Calculated properties

At the r²SCAN+rVV10 level, Na<sub>2</sub>TeI<sub>2</sub>Cl<sub>4</sub> (C2/m) shows a net magnetic moment μ of 0.00 Bohr magnetons per atom.